Computed values

| Compound | Space group | Functional | Result |
|---|---|---|---|
| KAlO2 | P41212 | DFT-r2SCAN | net spin moment 0.00 μB/atom |
| AuLiC2 | P-6m2, no. 187 | DFT-r2SCAN | high-frequency dielectric constant ε_∞ (r2SCAN) 5.33 |
| Bi2O2Se | P-3m1 | HSE06+D3 | calculated energy gap 2.00 eV |
| Fe2CoGa | F-43m | DFT-r2SCAN | ρ 8.49 g/cm³; signed distance to the hull of all other phases (positive above) 69 meV atom⁻¹; E_coh 4.34 eV atom⁻¹; N(E_F) 0.69 per eV per atom |